the transition state for diffusion of C into the Si-terminated ZrSi2(021) surface, axes c < a < b, 1.6 C atoms/nm², between its most stable site up to 2.58 Å deep and that 2.58 to 5.16 Å deep | rev-vdW-DF2 | height of C above the clean surface's top atoms -3.78 Å | distance from C to the nearest Si 1.82 Å | distance from C to the nearest Zr 2.19 Å | Bader charge of C -2.11 e